| formula | method | breaking Ru-P bond distance at the TS [angstrom] | ν‡ (magnitude of the imaginary frequency, fixed slab) [cm^-1] | q_Bader(ads) at the TS [e] | ZPE(TS) − ZPE(reactant state) [eV] |
|---|---|---|---|---|---|
| decomposition of adsorbed RuH(PF₃)₂ to adsorbed RuH(PF₃) and adsorbed PF₃ on Al/Ru-terminated RuAl(110) | rev-vdW-DF2 | 3.06 | 20 | -0.83 | -0.01 |